threefold-coordinated Ge (three Ge neighbours) with added NH₂, close to the interface of Al₂O₃ on Ge(001), d = 0.5 Å into Ge, interface 2: lower Ge(001)/Al₂O₃
functional: HISS
remark: one site in one model; the site was built around H, so may be tight; a lower structure may be missing; its depth differs with its charge; not checked against measurements
passivation reaction energy (negative if exothermic) exchanging atoms with N₂ molecules and H₂ molecules at a Fermi level at mid-gap of Ge: -1.36 eV
reaction energy ΔE of defect + NH₃ → passivated defect + 1/2 H₂ (Fermi level at Ge midgap, negative when exothermic): -0.14 eV

a Ga dangling bond (backed by two As and one O) with added NH2 near the interface of Al2O3 on Ga-terminated GaAs(001), 0.7 Å into the GaAs from interface 1, the upper cation-terminated (001) face of GaAs against Al2O3
functional: HSE06
remark: one site in one model; the site was built around H, so may be tight; a lower structure may be missing; the passivant also bonds to other atoms; not checked against measurements
passivation energy with atoms taken from or released to N₂ and H₂ molecules, EF at mid-gap of GaAs (negative exothermic): -1.79 eV
reaction energy for defect + NH₃ → passivated defect + 1/2 H₂ (negative if exothermic), Fermi level at midgap of GaAs: -0.68 eV

O vacancy with added NH near the interface of amorphous HfO₂ on amorphous In₂O₃, distance from interface 1 into the amorphous In₂O₃: 1.3 Å
functional: HSE06
remark: one site in one model; a nearby site is lower; a lower state of another sort isn't counted; a lower structure may be missing; the passivant doesn't stay bonded at the defect; the defect moves or rebonds away from this site; includes a wider rearrangement of the stack; an unsure charge correction; its depth differs with its charge; not checked against measurements
passivation energy relative to N₂ and H₂ molecular reservoirs (negative = exothermic), EF at midgap of amorphous In₂O₃: -2.31 eV
ΔE for passivation by NH₃ with H₂ released, negative if exothermic, EF at mid-gap of a-In₂O₃: -1.20 eV

O vacancy with added NH near the interface of SiO2 on Si(001) (model 2), distance from interface 1 into the amorphous SiO₂: 5.2 Å
functional: r²SCAN
remark: one site in one model; not checked against measurements
passivation reaction energy (negative if exothermic) exchanging atoms with N₂ molecules and H₂ molecules at a Fermi level at mid-gap of Si: -3.39 eV
passivation reaction energy (negative if exothermic) from NH₃, releasing H₂, Fermi level at mid-gap of Si: -2.40 eV